DFT results

| Compound | Symmetry | Case | Functional | Average volume per atom [A^3/atom] |
|---|---|---|---|---|
| barium hexafluoronickelate(IV) (BaNiF₆) | R-3m, no. 166 | +1.5% biaxial strain in the (0001) plane | PBEsol | 13.7 |
| RuSn4 | P3121 | - | PBEsol | 22.6 |